DFT results

When S_Si at the 60° perfect dislocation in Si (Fd-3m) (Burgers vector 1/2⟨110⟩, line along ⟨110⟩, glide plane (111), core structure: glide set, with a 5/7 ring and its core atoms paired along the line, one defect per 15.4 Å of line) is calculated with r2SCAN, the S nearest-neighbour distance at the dislocation core (q = 0) is 2.18 Å, the net atomic charge of S at the dislocation core from Löwdin population analysis, charge state 0 is -0.19 e, the core-centre distance of the minimum-energy site, charge 0 is 0.9 Å and the Voronoi excess volume, before segregation, of its most favourable core site at charge 0 is 2.6 %.